Calculated properties

TiTaW2C4 (R-3m, no. 166); r2SCAN; ρ 12.78 g/cm3; E_coh 7.73 eV atom⁻¹; DOS at the Fermi level 0.332 per eV per atom